{"formula": "uncovered (0001) face of cobalt", "case": "S atom (bonded to 2 C, and to Co of the surface) of intact adsorbed thiophene, coverage 1.19 per nm²", "xc": "RPBE ΔSCF on r2SCAN+rVV10 geometries", "remark": "not checked against measurements; at best metastable, as a reacted form is lower", "core-level S 2p3/2 binding-energy shift (relative to S bonded to 2 C in gaseous thiophene, after adding the adsorbate-free surface's work function) [eV]": -1.49}
{"formula": "bare hexagonal La2O3(0001)", "case": "S atom (in SH; bonded to H, and to 3 La of the surface) of reacted H2S (split into SH (on La) and H (on O)), coverage 0.83 per nm²", "xc": "HSE06 ΔSCF on r2SCAN+rVV10 geometries", "remark": "not checked against measurements; other products may be lower; a little less sure, as it converged slowly", "S 2p3/2 binding energy shift relative to S bonded to 2 H in gas-phase H2S [eV]": -4.09}
{"formula": "Cl/Si(100)-(2×1) (1 ML, one Cl per dimer atom)", "case": "S atom (in F2S, which has no bond to the surface; bonded to 2 F) of reacted SF4 (split into F2S (with no bond to the surface) and 2 × F (on Si)), coverage 0.85 per nm²", "xc": "HSE06 ΔSCF on r2SCAN+rVV10 geometries", "remark": "not checked against measurements; other products may be lower; less sure, as electrons probably drifted into a level that the hole pulls down", "S 2p3/2 binding energy shift relative to S bonded to 4 F in gas-phase SF4 [eV]": -6.00}